Calculated properties

When a (100) slab of malayaite (SnCaSiO5) is calculated with r2SCAN, the surface energy γ is 0.84 J/m2.